DFT results

9.8 Cl atoms nm⁻² on initially bare Si0.5Ge0.5(100) with p(2×2) buckled dimers, reaction HCl(g) → Cl(surface) + 1/2 H2(g), periodic surface cell, 1.23 nm² in area by r2SCAN+rVV10 (remark: this method missed its lab check on metals; a rebuilt layer, which a real surface needn't reach; one random arrangement of the alloy) -> ΔE_r averaged over coverage from 0 to this value -1.29 eV
beta-gallium(III) oxide, oxygen–aluminum complex (O_i–Al_Ga), charge +1, at a 6-fold site of Ga and a 3-fold site of O, C1 symmetry, local vibrational mode: the only one, mainly a stretch of O-O by HSE06 at r2SCAN's lattice (remark: its lab check passed, but had no case like this) -> harmonic wavenumber 1338 1/cm
the reaction N2H4* → 2 NH2* on Mo(321) precovered with 7.2 Cl per nm², 1.11 nm² cell by rev-vdW-DF2 (remark: this method missed its lab check on clean surfaces' barriers; any barrier to entering the layer is left out) -> transition-state energy relative to the gas-phase reactant -1.25 eV
Pd monomer at an A step (square microfacet) on Re(0001) by RPBE (remark: the same calculation in r2SCAN+rVV10 missed its lab check on barriers) -> E_a for hopping on the upper terrace 0.306 eV, migration barrier along the step bottom, by hopping 0.709 eV, step-descent barrier by hopping, from the upper step edge 0.427 eV, additional step-edge barrier for hopping down, taken as descent saddle energy minus terrace saddle energy 0.090 eV, exchange barrier for interlayer transport down the step, measured from the upper-edge site 0.920 eV, ES barrier for descent by exchange, E_saddle(step) − E_saddle(terrace) 0.583 eV